Simulation summary

[r2SCAN meta-GGA] F at an interstitial site in amorphous InGaZnO4 formed by cooling at 3 K/ps, q = -1, Zn–F–Zn bridging fluoride, bond lengths 1.97 and 2.06 Å (remark: a learned potential made the glass): highest defect-mode frequency in the harmonic, fixed-host approximation = 353 cm-1, net atomic charge of that F from Bader analysis = -0.80 e
[HSE06-D3(BJ)//r²SCAN+rVV10] Cu2O(100) with 5.6×10¹⁴ cm⁻² bridging OH (copper native oxide model), reaction HfCl4 → HfCl3* + Cl* at a full inhibitor layer of 3-hexyne (bound by hexyne + H* → C6H11*; 2.8 per nm²), less one molecule per cell,, 1.43 nm² periodic slab model (remark: not checked against measurements; from a constrained structure, not a true saddle): ΔETS (vs. separated reactants) = -1.30 eV, transition-state energy relative to the adsorbed state = -0.10 eV, ETS(inhibited) − ETS(uninhibited), each at its best site = -0.02 eV
[RPBE//r²SCAN+rVV10] W(110) with a terrace F coverage of 0.9 nm⁻², etch step *WO2 + *F → WO2F(g) (the W is an adatom, and takes F from the terrace), in-plane supercell area: 1.13 nm2 (remark: not checked against measurements; a higher saddle may lie on the way; the open-shell product is less sure): effective activation energy Ea,eff (largest uphill climb from any state to a later one, desorption included) = 3.85 eV
[r²SCAN on r²SCAN+rVV10 geometries] am-SiO2 with a surface concentration of 4.1 Si-CH3 moieties per nm², F atom (bonded to Si of the surface) of reacted BF3 (split into CH3BF2 (with CH3 from the slab, with no bond to the surface) and F (on Si)), adsorbed at a surface density of 0.69 × 10¹⁴ per cm² (remark: one small patch, and a learned potential made the glass; other products may be lower): Bader atomic charge q(F) in the electronic ground state = -0.85 e, final-state Bader charge of F, including the core-hole charge = -0.02 e, ΔN_Bader of the adsorbate (core-hole state minus ground state, overestimates charge transfer) = 0.17
[r2SCAN meta-GGA] Ga-Zn-O in the amorphous phase (Ga:Zn at. ratio 1:5), Zn atom (with a share of the trapped electrons; neighbours O at 1.94, 2.00 and 2.16 Å; nearest metal Zn at 2.54 Å; 3.7 Å from the defect) at interstitial H (charge -1; as a hydroxyl; nearest metals Zn at 2.4 Å, Zn at 2.4 Å, Zn at 2.6 Å, Zn at 2.6 Å and Zn at 3.3 Å) (remark: a learned potential made the glass; it may ionize in a larger cell; metals trap two of the electrons, and in HSE06 such forms are almost never as stable as charge +1; includes a lasting rearrangement of the glass): number of s electrons gained within the atom's sphere on introducing the defect = 0.05
[HSE06-D3(BJ)//r²SCAN+rVV10] amorphous HfO2 surface with an OH density of 6.7 nm⁻², reaction O-H* + Hf(MeCp)2Me2 → O-Hf(MeCp)Me2* + MeCpH (Hf(MeCp)2Me2 = dimethylbis(methylcyclopentadienyl)hafnium) at a full inhibitor layer of butanethiol (bound by BuSH + OH* → C4H9S* + H2O; 3.3 per nm²), less one molecule per cell,, 1.19 nm² periodic slab model (remark: not checked against measurements; an unconfirmed saddle; one patch of a glass that a learned potential made): ΔETS (vs. separated reactants) = 0.36 eV, transition-state energy relative to the adsorbed state = 1.35 eV, ETS(inhibited) − ETS(uninhibited), each at its best site = 0.52 eV
[DFT-LDA] rock-salt phase of Al0.67Sc0.33N containing 4.17 at.% Ti (cation basis) and 4.17 at.% C (anion basis), relaxed lattice parameters and positions (zero stress), one Al30Sc16Ti2C2N46 SQS, no configurational averaging (remark: the same calculation in r2SCAN+rVV10 missed its lab check): energy difference from the wurtzite phase, E − E_wurtzite = -5.1 meV per formula unit
[DFT-LDA] antipolar orthorhombic (Pbca) Hf0.5Zr0.5O2 with C on 3.12% of the cation sites, stress-free, one quasi-random Zr16Hf15CO64 cell (remark: not checked against measurements): pseudocubic lattice parameter, shortest axis = 4.977 Å, intermediate-length cell edge in the pseudocubic setting = 5.022 Å, longest edge of the pseudocubic cell = 5.190 Å
[r²SCAN+rVV10] Ba:HfO2 in the antipolar Pbca phase, 3.12 cation% Ba, with compensating V_O on 1.56% of O sites, epitaxial constraint: polar phase (001), biaxial strain +2%, orientation of lowest energy for this phase, 1 SQS, Hf31BaO63 (remark: not checked against measurements): energy referenced to the polar Pca21 film = -34.2 meV per formula unit
[r²SCAN+rVV10] one P atom on free-standing monolayer h-BN with a single N vacancy, the relaxed defect's two sides differ, and one is called the upper, where it lands from above: height above the sheet's mid-plane = 1.29 Å, net atomic charge of P from Bader analysis = -0.47 e, magnetic moment in the PAW sphere of P = 0.00 μB, shortest distance between the guest P and the B atoms of the sheet = 1.88 Å, maximum atomic displacement in the sheet = 1.07 Å, magnetic moment from the integrated net spin density = 0.00 Bohr magnetons
[ωB97X-D3(BJ)] gaseous Ca(allyl)⁻, singlet, anion of: (allyl)calcium: zero-point energy = 1.844 eV
[PBE0-D3(BJ) on r²SCAN+rVV10 geometries] amorphous SiN:H containing 20 at.% hydrogen (modeled as Si44N62H26), reaction Si-N + HF → Si-F + H-N of one molecule with one Si-N bond, attack on Si bonded to 4 N, cleaving one typical 1.8 Å bond to N that links 3 Si, at 113° and 140° to that bond (remark: the glass is a bond-switching model; the attacked bond doesn't fully break; a higher saddle may lie on the way): calculated electronic gap of the cell at k = 0 in the transition state (TS) = 6.01 eV
[ωB97M-V//ωB97X-D3(BJ)] the gas-phase ion-pair formation e⁻ + WSF3 → WF3⁺ + S⁻ + e⁻ (remark: not checked against measurements; a ground state's spin is unsure; spin-contaminated): thermochemical threshold Eth(0 K) = 11.07 eV
[B2GP-PLYP-D3(BJ)//ωB97X-D3(BJ)] electron-impact ion-pair formation from gas-phase TaCl4Br giving TaCl4⁺ and Br⁻ (remark: not checked against measurements): thermochemical threshold Eth(0 K) = 6.90 eV
[rev-vdW-DF2] Si(111) with a full monolayer of H in on-top sites, band of the skeletal bend at Mo bonded to Cl, two O and Si (mixed with the motion of the slab's own bonds; Mo-Cl stretch of Cl bonded to Mo; one mode per cell) at the reacting site after the step Si-H* + MoO2Cl2 → Si-MoO2Cl* + HCl, slab model with a cell area of 1.2 nm² (remark: not checked against measurements; the product may have lower forms; less sure, as it couples to atoms that were held): IR intensity per cell with the field normal to the surface = 0.2 km/mol
[r²SCAN + Boltzmann transport] clean, atomically flat fcc Rh(111), surface area per cell: 100 Å² (remark: this method missed its lab check): fraction of drift momentum lost in surface scattering, 1 - p (0 if specular) = 0.634, resistivity size-effect coefficient per surface, Δρ × t, thick-film limit = 3.29 μΩ cm nm, surface diffuseness 1 − p of the unrelaxed structure (0 = fully specular) = 0.634, resistivity size-effect coefficient per surface, Δρ × t, thick-film limit, diffuse limit (p = 0) = 5.19 μΩ cm nm
[DD-PBE0] missing oxygen atom in the amorphous In2O3 network (remark: a learned potential made the glass; not checked against measurements; only 4 of 28 sites gave a value; in r2SCAN it would probably ionise first at most sites; a larger cell would probably lower r2SCAN's barrier at most sites): standard deviation over sites of the lowest single-hop vacancy migration barrier, charge 0 = 0.80 eV
[r²SCAN on r²SCAN+rVV10 geometries] a free-standing (112) film of 8 cation layers cut from tetragonal (P42/nmc) Hf0.5Zr0.5O2, indexed on a 3.6 × 3.6 × 5.2 Å cell, Hf and Zr in alternate planes, with 1 H2O taken up on each face per 37 Å² cell (remark: not checked against measurements; it may have no barrier to the lower form; sensitive to the arrangement of H; only metastable): magnitude of the vacuum potential step across the slab = 0.22 eV
[ωB97M-V/SMD//B3LYP-D4] wet chemical oxidation of the Si-Ge bond in SiGe (cluster model Si(GeH3)2F-GeH3) by aqueous H2O2, 3 extra explicit H2O, [etchant] = 1 M, multistep oxidation pathway (remark: this method missed its lab check; the change with temperature is unreliable; ωB97M-V's barriers for Ge and SiGe are far above those from measured etch rates): Gibbs free energy of activation ΔG‡ at 80 °C for the greatest climb from the reactants or any previously reached minimum = 99.7 kJ mol⁻¹, log10 k (Eyring, per bond, k in s⁻¹, 80 °C, 1 M etchant) = -1.9
[optB88-vdW//rev-vdW-DF2] the reaction Ta(N(CH3)2)2(NH)* → Ta(N(CH3)2)2* + NH* on N-terminated ε-TaN(10-11) (remark: this method puts whole depositions too far uphill): ΔE_rxn (species adsorbed separately) = 0.53 eV
[r²SCAN+rVV10] adsorbate-free GaAs(001)-β2(2×4), reaction Ga(C2H5)3(g) → Ga(C2H5)2* + C2H5* (dissociative adsorption) at the two atoms of one dimer (bare As and bare As), first-layer dimer, supercell area 2.55 nm² (remark: not checked against measurements): adsorption energy before reaction (negative if bound) = -0.93 eV, product energy referenced to the separated reactants = -1.69 eV
[B3LYP-D4/C-PCM with no outer waters] aqueous [HfCl3(OH)2(H2O)]⁻, octahedral, singlet: length of the shortest Hf–Cl bond = 2.521 Å, longest Hf–Cl bond distance = 2.566 Å, shortest Hf–OH bond length = 1.974 Å, longest Hf–OH bond = 1.999 Å, Hf–OH₂ distance = 2.335 Å
[RPBE on rescaled rev-vdW-DF2 geometries] substitutional Cl at a site 3.0 Å below the Ru(10-10) surface (remark: the same calculation in rev-vdW-DF2 missed its lab check on pure metals): E_sub (Cl from HCl(g) − ½H2(g), Ru to Ru(s)) = 4.94 eV, energy of the impurity at this site relative to the same kind of site 4.6 Å deep (negative means more stable here) = 0.03 eV
[ωB97M-V/C-PCM//B3LYP-D4] aqueous cleavage of the Si-O bond of Si(OH)2-O in the ring Si(OH)2O(Si(OH)2O)2 (a cluster model of strained SiO2) by H3PO4, 1 M etchant, 3 more waters treated explicitly, associative channel (remark: this method missed its lab check): ΔG(separated reactants → reactant complex) at 25 °C = 2.2 kJ mol⁻¹, G(TS1) − G(separated reactants) for Si–O bond formation with H transfer at 25 °C = 75.7 kJ mol⁻¹, G_rel of the intermediate (adduct, 25 °C, separated reactants as reference) = 46.8 kJ mol⁻¹, G_rel of the second TS (Si–O bond rupture with 3 H transfers, 25 °C, isolated reactants = 0) = 74.4 kJ mol⁻¹, G(product complex) − G(separated reactants) at 25 °C = 28.9 kJ mol⁻¹